Relaxed structures from a DFT study of a Si dangling bond (backed by three O) near the interface of SiO2 on Si(001)

They can include metastable forms and reference structures, such as a clean host or a free molecule. Learned potentials proposed many of the starting structures, and made any amorphous part.

A reaction's end (H7O87Si166, net moment 1 μB), relaxed in r2SCAN:
260
Lattice="12.1738 0 0 0 12.1738 0 -0.3008 0.1299 29.8115" pbc="T T T"
O 5.979 6.064 0.086
Si 9.365 11.241 0.113
O 3.816 1.384 0.2
Si 2.466 8.95 0.42
Si 2.27 0.908 0.541
O 10.428 10.085 0.477
Si 4.493 5.545 0.635
Si 11.738 7.674 0.628
Si 7.12 10.564 0.631
Si 5.29 1.914 0.706
Si 11.911 3.904 0.727
Si 7.463 6.614 0.674
Si 9.564 3.28 0.894
O 9.884 0.311 0.99
Si 2.326 10.978 1.695
Si 3.525 7.332 1.823
Si 6.118 0.075 1.929
Si 1.122 2.428 1.94
Si 7.207 8.586 1.931
Si 10.917 9.426 1.925
Si 8.418 4.962 2.034
Si 12.108 5.864 1.977
Si 4.826 3.733 2.071
Si 9.667 1.389 2.213
Si 5.33 8.005 3.241
Si 0.516 10.415 3.171
Si 4.179 11.557 3.155
Si 2.921 3.136 3.312
Si 1.767 6.638 3.257
Si 9.046 9.09 3.33
Si 7.812 0.686 3.434
Si 11.587 1.78 3.444
Si 6.647 4.284 3.412
Si 10.253 5.554 3.385
Si 1.129 8.546 4.546
Si 3.55 1.221 4.567
Si 5.997 6.178 4.647
Si 4.757 9.8 4.635
Si 10.882 3.676 4.692
Si 2.367 4.915 4.722
Si 8.446 10.959 4.673
Si -0.046 12.111 4.726
Si 7.21 2.481 4.79
Si 9.655 7.341 4.761
Si 1.783 0.612 6.021
Si 5.337 1.836 6.025
Si 0.524 4.307 6.05
Si 4.203 5.529 6.041
Si 11.524 7.972 6.023
Si 2.933 9.155 5.978
Si 6.598 10.368 6.017
Si 9.068 3.075 6.082
Si 7.804 6.736 6.065
Si 10.263 11.56 6.052
Si 9.669 1.232 7.403
Si 1.146 2.458 7.373
Si 4.779 3.68 7.384
Si 8.431 4.905 7.418
Si -0.073 6.137 7.395
Si 3.569 7.355 7.381
Si 7.206 8.561 7.413
Si 10.88 9.758 7.422
Si 2.36 10.968 7.381
Si 5.99 12.197 7.38
Si 7.823 0.643 8.741
Si 11.495 1.865 8.75
Si 2.959 3.084 8.746
Si 4.173 11.578 8.749
Si 6.601 4.276 8.764
Si 10.27 5.527 8.757
Si 1.753 6.729 8.752
Si 5.388 7.94 8.772
Si 9.042 9.15 8.777
Si 0.533 10.398 8.761
Si -0.074 0.059 10.121
Si 3.563 1.25 10.098
Si 7.234 2.464 10.125
Si 10.899 3.7 10.116
Si 2.371 4.906 10.122
Si 5.984 6.096 10.145
Si 9.634 7.312 10.145
Si 1.123 8.553 10.098
Si 4.783 9.771 10.122
Si 8.435 11.002 10.109
Si 2.948 9.141 11.45
Si 1.747 0.67 11.485
Si 5.39 1.852 11.455
Si 9.065 3.109 11.475
Si 0.566 4.287 11.483
Si 4.168 5.498 11.535
Si 7.809 6.689 11.518
Si 11.478 7.935 11.463
Si 6.607 10.404 11.469
Si 10.259 11.633 11.459
Si 5.996 0.058 12.837
Si 9.687 1.302 12.831
Si -0.033 6.117 12.822
Si 7.174 8.559 12.799
Si 10.829 9.776 12.775
Si 2.329 10.968 12.77
Si 1.185 2.491 12.901
Si 4.802 3.637 12.864
Si 8.449 4.876 12.921
Si 3.531 7.354 12.868
Si 8.982 9.209 14.124
Si 0.499 10.34 14.101
Si 4.133 11.553 14.139
Si 7.834 0.758 14.171
Si 11.504 1.906 14.233
Si 10.354 5.528 14.199
Si 5.363 7.99 14.194
Si 3.04 3.009 14.311
Si 6.582 4.238 14.281
Si 1.738 6.709 14.273
Si 9.71 7.42 15.448
Si 8.364 11.072 15.446
Si -0.097 12.155 15.448
Si 5.984 6.168 15.504
Si 3.571 1.084 15.65
Si 10.928 3.726 15.64
Si 2.505 4.899 15.619
Si 1.046 8.57 15.575
Si 4.752 9.802 15.586
Si 7.176 2.42 15.752
Si 7.942 6.605 16.676
Si 10.264 11.461 16.734
Si 6.438 10.937 16.791
Si 1.767 0.08 16.857
Si 8.912 3.584 16.908
Si 0.68 4.327 16.931
Si 11.234 8.5 16.882
Si 2.815 9.356 16.863
Si 5.557 1.064 16.957
Si 4.311 5.584 17.025
O 8.322 5.095 17.194
O 10.728 9.99 17.299
O 0.391 5.778 17.623
O 2.277 10.793 17.554
H 4.796 4.379 17.767
H 10.017 0.18 17.9
O 7.817 7.637 17.942
O 1.036 3.356 18.212
O 3.045 8.431 18.222
O 6.866 10.182 18.209
O 1.263 0.751 18.266
O 9.295 3.141 18.448
O 11.348 7.883 18.397
Si 4.133 7.295 18.675
Si 11.733 6.396 18.848
Si 7.006 8.694 18.838
O 5.509 8.105 19.023
Si 4.64 1.399 19.123
Si 1.586 2.11 19.064
O 10.405 5.532 19.112
O 3.203 2.182 19.249
H 2.184 10.727 19.216
Si 9.7 4.178 19.63
O 4.388 12.03 19.733
O 5.637 2.162 20.146
O 0.521 6.487 20.139
O 3.709 6.659 20.127
O 7.824 8.842 20.23
O 2.237 10.679 20.239
O 0.812 1.99 20.486
O 10.793 3.44 20.533
O 8.409 4.612 20.474
H 1.949 9.788 20.586
O 6.074 5.704 20.795
Si 3.642 11.377 20.989
O 7.986 1.453 21.06
O 10.601 0.893 21.164
Si 11.557 2.213 21.209
O 8.747 11.153 21.195
Si 4.697 6.331 21.37
Si 6.538 2.021 21.478
Si 7.258 4.903 21.54
Si 0.541 7.061 21.625
Si 8.13 9.706 21.557
Si 9.116 0.471 21.674
O 1.591 8.345 21.671
O 4.241 10.092 21.709
O 11.253 7.598 22.028
O 3.274 0.308 22.091
O 6.704 3.491 22.131
O 5.059 7.68 22.191
O 4.013 5.219 22.32
O 6.729 9.828 22.354
O 5.785 1.026 22.536
O 0.966 5.859 22.607
H 1.725 8.689 22.563
O 9.178 9.016 22.555
Si 5.27 9.215 22.617
O 11.81 2.664 22.745
O 7.741 5.817 22.789
Si 4.269 1.107 23.131
O 3.84 2.653 23.114
O 9.926 4.53 23.182
Si 10.365 8.191 23.233
O 9.016 0.638 23.283
Si 3.866 4.199 23.561
Si 11.013 3.537 23.852
Si 8.928 5.61 23.869
Si 1.126 5.38 24.141
O 9.728 6.992 24.113
O 11.324 9.08 24.204
O 4.957 9.38 24.2
O 2.443 4.48 24.261
O 11.276 0.21 24.456
O 4.183 0.395 24.582
Si 9.857 0.969 24.617
O -0.104 4.459 24.654
O 5.03 4.452 24.664
O 10.18 2.543 24.809
O 1.671 11.928 24.941
O 1.226 6.723 25.014
O 4.791 7.004 25.121
O 8.383 5.064 25.274
Si 5.422 8.454 25.464
O 7.048 8.461 25.591
Si 0.201 12.121 25.602
Si 3.068 12.239 25.72
Si 4.937 5.565 25.846
Si 11.173 9.331 25.821
O 9.059 0.473 25.904
O 9.576 9.38 26.028
O -0.263 10.708 26.283
Si 1.13 7.368 26.497
O 2.245 8.537 26.535
O 0.316 1.279 26.552
O 11.854 8.091 26.625
Si 8.07 9.242 26.596
O 2.902 1.371 26.668
O 3.662 5.2 26.742
O 6.27 5.707 26.731
O 3.344 10.984 26.69
Si 7.743 5.042 26.754
O 7.468 10.738 26.766
O 4.812 8.928 26.887
O 7.449 3.52 27.183
Si 8.275 12.081 27.183
Si 3.333 9.476 27.276
Si 1.565 1.89 27.445
O 1.751 3.511 27.603
O 1.383 6.17 27.569
O 7.258 1.007 27.765
Si 2.477 4.969 27.809
O 8.72 5.863 27.754
O 8.182 8.46 27.998
O 9.322 11.694 28.346
Si 7.279 2.491 28.414
Si 8.74 7.143 28.792
O 1.296 1.158 28.861
O 3.032 9.409 28.859
H -0.167 4.273 29.127
O 5.884 2.598 29.238
H 6.044 10.483 29.189
O 8.56 2.782 29.343
O 3.168 5.141 29.259
O 10.274 7.42 29.306
O 0.678 8.452 29.794

A reaction's end (H7O87Si166, net moment 1 μB), relaxed in r2SCAN:
260
Lattice="12.1738 0 0 0 12.1738 0 -0.3008 0.1299 29.8115" pbc="T T T"
O 0.98 8.327 0.008
O 5.982 6.07 0.105
Si 9.369 11.249 0.112
O 3.82 1.388 0.213
Si 2.473 8.951 0.418
Si 2.27 0.922 0.544
O 10.428 10.089 0.481
Si 4.494 5.552 0.644
Si 11.741 7.678 0.639
Si 7.125 10.566 0.629
Si 5.3 1.921 0.698
Si 11.917 3.909 0.736
Si 7.47 6.617 0.674
Si 9.569 3.284 0.898
O 9.886 0.306 1.013
Si 2.33 10.983 1.691
Si 3.528 7.338 1.832
Si 6.122 0.078 1.925
Si 7.212 8.589 1.934
Si 10.916 9.432 1.927
Si 1.124 2.433 1.953
Si 8.422 4.965 2.038
Si 12.111 5.867 1.989
Si 4.831 3.734 2.073
Si 9.669 1.393 2.222
Si 5.335 8.008 3.246
Si 0.521 10.417 3.171
Si 4.182 11.56 3.152
Si 2.927 3.139 3.319
Si 1.772 6.639 3.266
Si 9.047 9.092 3.334
Si 7.811 0.687 3.437
Si 6.651 4.283 3.414
Si 10.255 5.554 3.391
Si 11.589 1.781 3.453
Si 1.129 8.548 4.548
Si 3.55 1.219 4.568
Si 5.998 6.177 4.647
Si 4.757 9.802 4.634
Si 10.88 3.676 4.698
Si 2.369 4.914 4.728
Si 8.446 10.96 4.673
Si -0.045 12.109 4.729
Si 7.209 2.479 4.792
Si 9.656 7.342 4.764
Si 1.783 0.607 6.024
Si 5.335 1.833 6.026
Si 4.205 5.527 6.044
Si 11.525 7.969 6.025
Si 2.933 9.155 5.978
Si 6.599 10.367 6.017
Si 9.068 3.07 6.083
Si 0.524 4.303 6.052
Si 7.804 6.734 6.064
Si 10.264 11.555 6.053
Si 9.67 1.226 7.404
Si 1.143 2.452 7.375
Si 4.777 3.674 7.388
Si 8.429 4.9 7.418
Si -0.073 6.133 7.396
Si 3.567 7.351 7.384
Si 7.206 8.557 7.415
Si 10.88 9.753 7.424
Si 2.358 10.963 7.387
Si 5.987 12.193 7.385
Si 7.822 0.635 8.741
Si 2.956 3.076 8.746
Si 11.493 1.854 8.751
Si 6.599 4.27 8.764
Si 10.269 5.519 8.755
Si 1.752 6.723 8.753
Si 5.388 7.936 8.773
Si 9.042 9.141 8.778
Si 0.53 10.391 8.764
Si 4.172 11.57 8.754
Si -0.078 0.049 10.125
Si 3.559 1.243 10.099
Si 7.229 2.455 10.12
Si 10.894 3.689 10.114
Si 2.369 4.896 10.119
Si 5.984 6.091 10.138
Si 9.634 7.3 10.142
Si 1.12 8.544 10.1
Si 4.782 9.762 10.123
Si 8.432 10.993 10.107
Si 2.945 9.133 11.45
Si 1.743 0.657 11.49
Si 5.388 1.842 11.454
Si 9.057 3.1 11.474
Si 0.563 4.274 11.481
Si 4.166 5.493 11.526
Si 7.81 6.674 11.517
Si 11.475 7.92 11.465
Si 6.607 10.39 11.469
Si 10.254 11.62 11.464
Si 9.672 1.293 12.828
Si -0.04 6.097 12.822
Si 7.182 8.543 12.799
Si 10.825 9.759 12.776
Si 2.328 10.955 12.777
Si 5.99 12.217 12.834
Si 1.181 2.48 12.9
Si 4.803 3.636 12.856
Si 8.438 4.86 12.929
Si 3.526 7.344 12.863
Si 8.984 9.191 14.131
Si 0.493 10.316 14.096
Si 4.136 11.546 14.14
Si 7.82 0.742 14.168
Si 11.488 1.896 14.216
Si 10.348 5.505 14.199
Si 5.366 7.974 14.178
Si 3.048 3.009 14.294
Si 6.569 4.221 14.293
Si 1.731 6.693 14.263
Si 8.364 11.062 15.446
Si -0.109 12.146 15.42
Si 5.968 6.162 15.508
Si 9.712 7.395 15.452
Si 3.585 1.096 15.633
Si 10.914 3.701 15.647
Si 2.503 4.887 15.613
Si 1.045 8.543 15.574
Si 4.766 9.777 15.564
Si 7.137 2.381 15.759
Si 7.935 6.584 16.672
Si 10.274 11.437 16.732
Si 1.764 0.107 16.806
Si 2.821 9.357 16.838
Si 6.436 10.919 16.788
Si 8.876 3.541 16.896
Si 0.675 4.321 16.93
Si 11.242 8.461 16.901
Si 5.526 1.034 17.016
Si 4.299 5.571 17.04
O 8.275 5.051 17.141
O 10.722 9.955 17.271
O 2.316 10.83 17.324
O 0.382 5.79 17.577
H 4.791 4.349 17.744
H 10.032 0.153 17.899
O 7.841 7.609 17.942
O 1.238 0.796 18.181
O 1.034 3.379 18.217
O 3.06 8.424 18.18
O 6.89 10.154 18.185
O 9.212 3.084 18.437
O 11.332 7.839 18.413
Si 4.138 7.308 18.674
Si 11.688 6.328 18.826
Si 7.028 8.675 18.835
Si 1.575 2.103 19.048
O 10.349 5.451 18.957
O 5.532 8.082 18.988
Si 4.58 1.328 19.216
O 3.187 2.199 19.233
Si 9.659 4.138 19.595
O 4.258 12.012 19.813
O 5.606 2.107 20.204
O 0.382 6.274 20.17
O 3.708 6.739 20.166
O 7.83 8.826 20.228
H 11.366 10.175 20.211
O 8.398 4.64 20.444
O 0.79 1.989 20.457
O 10.761 3.421 20.497
O 1.998 10.887 20.608
O 6.074 5.743 20.792
H 2.437 7.88 21.025
H 1.661 10.059 20.982
O 10.59 0.882 21.143
O 8.005 1.498 21.083
O 8.697 11.17 21.139
Si 3.45 11.37 21.085
Si 11.541 2.203 21.186
Si 4.716 6.368 21.409
Si 6.546 2.032 21.517
Si 7.263 4.931 21.527
Si 8.133 9.711 21.549
Si 0.539 6.957 21.618
O 1.674 8.122 21.572
Si 9.108 0.463 21.657
O 4.254 10.12 21.722
O 6.702 3.529 22.116
O 11.334 7.653 22.052
O 3.354 0.357 22.214
O 5.067 7.706 22.231
O 4.022 5.244 22.335
O 6.755 9.807 22.373
O 9.233 9.059 22.515
O 5.875 1.073 22.649
O 0.885 5.744 22.625
Si 5.26 9.264 22.628
O 11.786 2.666 22.718
O 7.768 5.844 22.769
Si 4.346 1.132 23.215
O 3.912 2.684 23.181
O 9.962 4.576 23.19
Si 10.408 8.241 23.226
O 9.033 0.564 23.274
Si 3.895 4.23 23.592
Si 11.01 3.531 23.843
Si 8.953 5.655 23.857
O 9.743 7.041 24.095
Si 1.112 5.34 24.166
O 11.315 9.14 24.229
O 4.99 9.43 24.225
O 2.473 4.505 24.299
O 11.308 0.241 24.46
Si 9.864 0.953 24.596
O 4.259 0.45 24.69
O -0.083 4.377 24.698
O 5.062 4.51 24.687
O 10.128 2.539 24.762
O 1.176 6.692 25.03
O 1.71 11.985 24.972
O 4.804 7.05 25.151
O 8.393 5.116 25.265
Si 5.444 8.499 25.476
O 7.071 8.48 25.617
Si 0.231 12.158 25.607
Si 11.193 9.375 25.839
Si 3.101 12.275 25.767
O 9.08 0.462 25.899
Si 4.954 5.613 25.87
O 9.598 9.417 26.088
O -0.239 10.753 26.302
Si 1.137 7.383 26.488
O 2.275 8.533 26.521
O 0.323 1.319 26.564
O 11.878 8.135 26.644
Si 8.085 9.263 26.62
O 2.919 1.396 26.735
Si 7.759 5.075 26.744
O 3.334 11.008 26.74
O 3.686 5.236 26.776
O 6.289 5.743 26.76
O 7.471 10.753 26.801
O 4.835 8.968 26.906
O 7.471 3.552 27.184
Si 8.289 12.098 27.178
Si 3.341 9.485 27.274
Si 1.564 1.925 27.46
O 1.752 3.546 27.62
O 1.394 6.206 27.591
O 7.275 1.033 27.754
Si 2.482 5.001 27.818
O 8.743 5.88 27.755
O 8.186 8.48 28.029
Si 7.291 2.514 28.402
O 9.331 11.726 28.358
Si 8.748 7.154 28.793
O 1.276 1.205 28.885
O 3.033 9.393 28.862
H -0.157 4.278 29.138
O 5.897 2.61 29.239
H 6.038 10.48 29.196
O 8.566 2.792 29.35
O 3.162 5.153 29.283
O 10.278 7.421 29.326

A reaction's end (H7O87Si166, net moment 1 μB), relaxed in r2SCAN:
260
Lattice="12.1738 0 0 0 12.1738 0 -0.3008 0.1299 29.8115" pbc="T T T"
O 0.971 8.331 0.013
O 5.969 6.076 0.11
Si 9.36 11.254 0.114
O 3.808 1.394 0.216
Si 2.465 8.953 0.424
Si 2.259 0.927 0.549
O 10.417 10.093 0.483
Si 11.732 7.684 0.645
Si 7.114 10.572 0.63
Si 5.289 1.926 0.699
Si 11.905 3.914 0.737
Si 4.483 5.557 0.653
Si 7.458 6.622 0.68
Si 9.558 3.287 0.901
O 9.877 0.308 1.018
Si 2.321 10.988 1.693
Si 3.517 7.343 1.84
Si 6.111 0.084 1.927
Si 7.2 8.596 1.936
Si 10.905 9.44 1.93
Si 1.112 2.439 1.954
Si 8.41 4.969 2.04
Si 12.1 5.872 1.991
Si 4.822 3.738 2.076
Si 9.659 1.397 2.225
Si 5.324 8.016 3.249
Si 0.509 10.425 3.172
Si 4.172 11.566 3.154
Si 2.916 3.145 3.319
Si 1.759 6.646 3.268
Si 9.036 9.1 3.336
Si 7.799 0.694 3.439
Si 6.64 4.288 3.418
Si 10.242 5.56 3.391
Si 11.577 1.788 3.455
Si 1.117 8.556 4.548
Si 3.538 1.225 4.567
Si 5.987 6.184 4.647
Si 4.746 9.81 4.636
Si 10.867 3.684 4.698
Si 2.357 4.921 4.726
Si 8.434 10.967 4.678
Si 12.117 12.116 4.731
Si 7.197 2.486 4.795
Si 9.644 7.349 4.764
Si 1.771 0.615 6.024
Si 5.322 1.84 6.026
Si 0.512 4.31 6.049
Si 4.191 5.537 6.04
Si 11.513 7.978 6.023
Si 2.921 9.164 5.977
Si 6.587 10.373 6.021
Si 9.055 3.079 6.086
Si 7.792 6.741 6.065
Si 10.252 11.566 6.056
Si 9.658 1.239 7.408
Si 1.129 2.46 7.372
Si 4.759 3.685 7.38
Si 8.416 4.91 7.421
Si 12.091 6.14 7.39
Si 3.555 7.361 7.38
Si 7.194 8.561 7.418
Si 10.866 9.762 7.424
Si 2.346 10.971 7.387
Si 5.973 12.2 7.384
Si 7.807 0.646 8.739
Si 2.941 3.086 8.741
Si 10.262 5.53 8.749
Si 1.741 6.733 8.747
Si 11.483 1.87 8.754
Si 6.576 4.281 8.757
Si 5.374 7.94 8.774
Si 9.031 9.148 8.779
Si 0.517 10.4 8.762
Si 4.159 11.577 8.754
Si -0.092 0.06 10.121
Si 3.543 1.253 10.093
Si 7.2 2.468 10.11
Si 10.885 3.71 10.116
Si 2.356 4.907 10.112
Si 5.964 6.094 10.144
Si 9.634 7.308 10.14
Si 1.108 8.553 10.095
Si 4.771 9.767 10.122
Si 8.417 11.002 10.103
Si 9.028 3.121 11.448
Si 2.933 9.134 11.443
Si 1.727 0.672 11.482
Si 5.367 1.844 11.455
Si 0.554 4.309 11.485
Si 4.144 5.486 11.535
Si 7.808 6.675 11.499
Si 11.471 7.938 11.473
Si 6.595 10.397 11.468
Si 10.237 11.634 11.457
Si 9.622 1.31 12.795
Si -0.03 6.134 12.849
Si 7.198 8.544 12.776
Si 10.822 9.785 12.78
Si 2.32 10.965 12.756
Si 5.968 12.219 12.838
Si 1.154 2.501 12.882
Si 4.772 3.621 12.873
Si 8.425 4.868 12.921
Si 3.513 7.346 12.863
Si 5.39 7.944 14.132
Si 8.982 9.205 14.13
Si 0.492 10.373 14.093
Si 4.119 11.517 14.14
Si 7.795 0.752 14.167
Si 11.426 1.963 14.158
Si 10.333 5.533 14.191
Si 3.001 2.988 14.311
Si 6.559 4.212 14.288
Si 1.736 6.751 14.316
Si 8.349 11.075 15.439
Si 12.002 12.227 15.364
Si 5.974 6.154 15.495
Si 9.722 7.419 15.453
Si 4.816 9.725 15.518
Si 3.48 1.03 15.637
Si 10.879 3.727 15.627
Si 2.49 4.888 15.625
Si 1.083 8.661 15.632
Si 7.097 2.374 15.766
Si 7.94 6.594 16.662
H 0.72 11.053 16.733
Si 10.255 11.463 16.723
Si 6.424 10.908 16.781
Si 8.85 3.544 16.892
Si 0.652 4.286 16.919
Si 11.253 8.497 16.906
Si 2.963 9.332 16.894
Si 5.464 1.005 17.005
Si 4.328 5.506 17.035
Si 1.855 12.042 17.003
O 8.261 5.059 17.137
O 10.685 9.978 17.277
O 2.858 10.843 17.53
O 0.374 5.732 17.619
H 4.849 4.259 17.672
H 10.011 0.18 17.889
O 7.847 7.615 17.933
O 0.993 3.254 18.138
O 3.083 8.287 18.159
O 6.851 10.136 18.183
O 1.27 0.666 18.282
O 9.208 3.099 18.431
O 11.358 7.844 18.403
Si 4.177 7.209 18.692
Si 11.677 6.328 18.836
Si 7.022 8.662 18.837
Si 1.567 2.049 19.048
O 10.315 5.484 18.974
O 5.545 8.027 19.009
Si 4.575 1.33 19.228
O 3.176 2.196 19.23
Si 9.652 4.148 19.594
O 4.273 12.035 19.875
O 5.603 2.135 20.198
O 0.363 6.268 20.184
O 3.715 6.679 20.186
O 7.832 8.826 20.224
O 0.784 1.994 20.46
O 10.77 3.435 20.48
O 8.394 4.617 20.464
O 2.004 10.866 20.624
O 6.075 5.718 20.817
H 2.449 7.846 21.018
H 1.686 10.028 20.99
O 10.576 0.894 21.134
O 7.985 1.48 21.081
O 8.704 11.161 21.142
Si 3.447 11.366 21.116
Si 11.532 2.211 21.18
Si 4.72 6.344 21.438
Si 6.531 2.025 21.518
Si 8.136 9.704 21.549
Si 7.265 4.912 21.552
Si 0.547 6.949 21.629
O 1.693 8.102 21.567
Si 9.101 0.46 21.655
O 4.259 10.116 21.741
O 6.706 3.51 22.144
O 11.354 7.662 22.075
O 5.065 7.696 22.238
O 3.32 0.338 22.258
O 4.03 5.231 22.375
O 6.761 9.791 22.38
O 9.24 9.05 22.508
O 5.849 1.058 22.637
O 0.893 5.734 22.634
Si 5.264 9.253 22.638
O 11.773 2.669 22.714
O 7.765 5.836 22.786
Si 4.332 1.12 23.234
O 3.9 2.672 23.209
O 9.961 4.58 23.199
Si 10.413 8.244 23.237
O 9.033 0.562 23.272
Si 3.892 4.216 23.628
Si 11.005 3.529 23.847
Si 8.954 5.657 23.871
O 9.744 7.044 24.104
Si 1.109 5.334 24.178
O 11.308 9.15 24.243
O 4.994 9.42 24.234
O 2.471 4.502 24.33
O 11.306 0.241 24.465
Si 9.86 0.95 24.597
O 4.264 0.443 24.713
O -0.086 4.369 24.705
O 5.059 4.489 24.725
O 10.122 2.537 24.764
O 1.162 6.691 25.038
O 1.709 11.983 24.988
O 4.809 7.038 25.157
O 8.396 5.122 25.28
Si 5.444 8.489 25.485
O 7.071 8.474 25.627
Si 0.227 12.161 25.615
Si 3.099 12.271 25.785
O 9.072 0.458 25.897
Si 4.954 5.609 25.892
Si 11.187 9.382 25.852
O 9.593 9.42 26.102
O -0.246 10.759 26.316
Si 1.129 7.384 26.495
O 2.271 8.529 26.526
O 0.318 1.326 26.566
Si 8.079 9.263 26.63
O 2.914 1.393 26.75
O 11.873 8.14 26.654
Si 7.759 5.077 26.758
O 3.683 5.248 26.8
O 6.29 5.747 26.779
O 7.462 10.753 26.806
O 3.333 11.003 26.756
O 4.831 8.958 26.913
O 7.468 3.552 27.189
Si 8.28 12.099 27.179
Si 3.338 9.478 27.282
Si 1.558 1.928 27.467
O 1.747 3.549 27.627
O 1.383 6.207 27.598
O 7.265 1.034 27.753
Si 2.473 5.005 27.83
O 8.742 5.88 27.771
O 8.176 8.482 28.04
Si 7.282 2.513 28.404
O 9.322 11.732 28.361
Si 8.74 7.157 28.804
O 1.263 1.208 28.891
O 3.029 9.384 28.869
H -0.17 4.284 29.139
O 5.886 2.611 29.238
H 6.028 10.487 29.197
O 3.144 5.156 29.299
O 10.27 7.427 29.333
O 8.554 2.788 29.356
